With optB88-vdW, we obtain for a (110)-oriented slab of Sr₂PdCuAs₄ (approximately 8 Å thick, indexed in the ordered unit cell, with Pt on the outermost Pd sites) a DOS within ~0.2 eV of EF of 0.458 states/eV per atom. Calculations on SrYPt2P2 (P-3m1) with HSE06 yield a DOS within ~0.2 eV of EF of 0.157 states/eV per atom.